First-principles data

[transition-state theory on r2SCAN+rVV10 (no better than guessing on published processes)] bare Cu(111) versus hydroxylated monoclinic HfO2(-111), with 2.3 terminal OH and 2.3 bridging OH per nm², initial uptake of (cyclopentadienyl)tris(dimethylamido)hafnium with no inhibitor, precursor at 10 Pa (remark: this method missed its lab check on sticking probabilities; first steps on ideal surfaces, not a film's selectivity; this approach missed its lab check on selectivity; uptake on Cu(111) may be too high): log10 of the uptake rate on Cu(111) over that on crystalline HfO2 (150 °C) = 0.0, log10 of the uptake rate on Cu(111) over that on crystalline HfO2 (250 °C) = -0.1, log10 of the uptake rate on Cu(111) over that on crystalline HfO2 (350 °C) = -0.7